Computed values

With r2SCANh, we obtain for rutile tin dioxide (space group P4_2/mnm, no. 136) a high-frequency dielectric constant ε∞ of 3.89, a lowest zone-center optical phonon frequency of 125 cm⁻¹ and a maximum zone-center phonon frequency with LO-TO splitting of 782 cm⁻¹. As measured, it has an electronic permittivity of 3.92 (rutile, low temperature).
Calculations on Y3Mg2CrS8 (space group R-3m) with r2SCAN meta-GGA yield a net magnetic moment μ of 0.00 μB/atom.
Calculations on Ni3(AsO4)2 (nickel arsenate) (space group Cmce, no. 64) (temperature: 300) with HSE06 hybrid DFT yield a 4-phonon scattering normalised by total scattering for heat-transporting modes at 300 K (phonon Boltzmann equation, HSE06 hybrid DFT) of 3.0 % and a MFP below which phonons contribute 50% of κ_lat at 300 K (HSE06, BTE) of 68.5 nm.
With G0W0 with spin-orbit coupling, we obtain for Al1 In1 O2 (space group Pna2_1, no. 33) a calculated bandgap of 2.82 eV.
With G0W0@r2SCAN, we obtain for Ti5Ga2C3 (space group R-3m) (start: r²SCAN) a G0W0 electron lifetime at 2 eV of 7.1 fs, a G0W0 electron inelastic mean free path at 2 eV of 2.0 nm, a τh at 2 eV (G₀W₀) of 8.2 fs, an inelastic mean free path (IMFP) of 2 eV holes from G₀W₀ of 3.2 nm and a G0W0 electron inelastic mean free path at 5 eV of 0.5 nm.
Calculations on Ca2 F1 P1 (space group I4_1/amd, no. 141) with r2SCAN meta-GGA yield an enthalpy of formation of -2.26 eV atom⁻¹.
With HSE06 hybrid DFT, we obtain for I4 K1 Nb1 O1 (space group C2, no. 5) an average volume per atom of 37.6 A^3/atom.
With r2SCAN meta-GGA, we obtain for ZrPtSn (space group F-43m) a lattice contribution to the thermal conductivity at 300 K, maximized over direction (Boltzmann equation, r2SCAN functional) of 16.51 W/m-K.